Calculated properties

## VB, (001) film, about 9 Å thick, with Ni for the outermost V
r²SCAN results
density of states within about 0.2 eV of the Fermi level: 0.499 states/eV per atom

## CuCa<sub>2</sub>O<sub>2</sub>Cl<sub>2</sub>(100) surface (I4/mmm), t<sub>film</sub> = 5.7 Å
AM05 results
remark: doubtful
density of states within about 0.2 eV of the Fermi level: 0.290 states/eV per atom

## RuVO<sub>4</sub>(010) surface (P2<sub>1</sub>/c), t<sub>film</sub> = 9.5 Å
LDA results
density of states within about 0.2 eV of the Fermi level: 0.635 states/eV per atom

## CaF2-type In<sub>2</sub>Au(111) surface, t<sub>film</sub> = 11.6 Å
PBE results
density of states within about 0.2 eV of the Fermi level: 0.497 states/eV per atom

## fluorite-type CoSi<sub>2</sub>(110) surface, t<sub>film</sub> = 7.5 Å
PW91 results
density of states within about 0.2 eV of the Fermi level: 0.633 states/eV per atom

## TlPb, (11-20) film, about 10 Å thick ({110} on the underlying cubic axes), with In for the outermost Pb
PBEsol results
density of states within about 0.2 eV of the Fermi level: 0.496 states/eV per atom

## FeZnTe<sub>2</sub>(11-20) surface (P-3m1), t<sub>film</sub> = 6.3 Å
PBE results
remark: doubtful
density of states within about 0.2 eV of the Fermi level: 0.834 states/eV per atom

## WGeSi(100) surface (I4mm), t<sub>film</sub> = 8.1 Å
optB88-vdW results
density of states within about 0.2 eV of the Fermi level: 0.543 states/eV per atom

## Mo(110) surface, t<sub>film</sub> = 6.7 Å
LDA results
density of states within about 0.2 eV of the Fermi level: 0.973 states/eV per atom

## TiAu4 (I4/m)
r²SCAN results
remark: doubtful
density of states within about 0.2 eV of the Fermi level: 0.436 states/eV per atom

## Ta<sub>2</sub>TiSi<sub>6</sub>(001) surface (C222), t<sub>film</sub> = 6.6 Å
PBEsol results
density of states within about 0.2 eV of the Fermi level: 0.953 states/eV per atom

## FeNi(100) surface (C2/m), t<sub>film</sub> = 4.1 Å
PBE results
density of states within about 0.2 eV of the Fermi level: 1.118 states/eV per atom
spin polarisation near the Fermi level: -69.29 %
largest spin moment on one atom: 2.760 μB

## Pt<sub>2</sub>GeSi(100) surface (Pmn2<sub>1</sub>), t<sub>film</sub> = 7.2 Å
PBE results
density of states within about 0.2 eV of the Fermi level: 0.401 states/eV per atom

## layered perovskite VSr<sub>2</sub>O<sub>4</sub>
r²SCAN results
density of states within about 0.2 eV of the Fermi level: 0.281 states/eV per atom
spin polarisation near the Fermi level: 97.24 %
largest spin moment on one atom: 0.998 μB

## Cr<sub>2</sub>AsSb(11-20) surface (P-6m2), t<sub>film</sub> = 3.8 Å
BLYP results
density of states within about 0.2 eV of the Fermi level: 0.456 states/eV per atom
spin polarisation near the Fermi level: 63.42 %
largest spin moment on one atom: 3.151 μB

## FeTi(110) surface (Pm-3m), t<sub>film</sub> = 4.1 Å
PBEsol results
density of states within about 0.2 eV of the Fermi level: 1.389 states/eV per atom

## ReVSi4, thin (100)-oriented layer, ~8 Å thick ({001} of the parent tetragonal lattice), outermost Si replaced by Sn
vdW-DF-cx results
density of states within about 0.2 eV of the Fermi level: 0.663 states/eV per atom

## Al<sub>4</sub>Cu (C2/m)
PBE+D3 results
density of states within about 0.2 eV of the Fermi level: 0.343 states/eV per atom

## VTi<sub>5</sub>N<sub>6</sub>(100) surface (C2/m), t<sub>film</sub> = 12.6 Å
LDA results
density of states within about 0.2 eV of the Fermi level: 0.443 states/eV per atom

## orthorhombic NiGe
PBE+rVV10L results
density of states within about 0.2 eV of the Fermi level: 0.324 states/eV per atom

## TaN (P-62m)
LDA results
density of states within about 0.2 eV of the Fermi level: 0.095 states/eV per atom

## fcc Ti(001) surface, t<sub>film</sub> = 8.1 Å
PBEsol results
density of states within about 0.2 eV of the Fermi level: 1.800 states/eV per atom

## GeSb(001) surface (Fm-3m), t<sub>film</sub> = 14.3 Å
PBE results
density of states within about 0.2 eV of the Fermi level: 0.455 states/eV per atom

## PtTiSiGe (Pmn2<sub>1</sub>)
PBE results
density of states within about 0.2 eV of the Fermi level: 0.405 states/eV per atom

## WTi<sub>2</sub>Si<sub>6</sub>(001) surface (C222), t<sub>film</sub> = 6.5 Å
r²SCAN results
density of states within about 0.2 eV of the Fermi level: 0.803 states/eV per atom

## Pt<sub>2</sub>B (P6<sub>3</sub>/mmc)
PBE results
density of states within about 0.2 eV of the Fermi level: 0.574 states/eV per atom

## RhRu<sub>3</sub> (Cmcm)
PBEsol results
density of states within about 0.2 eV of the Fermi level: 1.052 states/eV per atom

## TiHfGe<sub>2</sub>Si<sub>2</sub>(100) surface (C2), t<sub>film</sub> = 6.5 Å
PBE results
density of states within about 0.2 eV of the Fermi level: 0.562 states/eV per atom

## HfGe<sub>2</sub>, (001)-oriented film, roughly 9 angstroms thick
PBE results
density of states within about 0.2 eV of the Fermi level: 0.316 states/eV per atom

## AuNi(001) surface (C2/m), t<sub>film</sub> = 17.1 Å
PBEsol results
density of states within about 0.2 eV of the Fermi level: 1.264 states/eV per atom
spin polarisation near the Fermi level: -64.70 %
largest spin moment on one atom: 0.596 μB

## NiHf<sub>4</sub>P(101) surface (P4/mcc), t<sub>film</sub> = 8.0 Å
PBEsol results
density of states within about 0.2 eV of the Fermi level: 0.940 states/eV per atom

## KCoMnAs2 (I-4m2), (100) surface, 7.6 Å film
PBEsol results
density of states within about 0.2 eV of the Fermi level: 0.392 states/eV per atom
spin polarisation near the Fermi level: 8.01 %
largest spin moment on one atom: 2.992 μB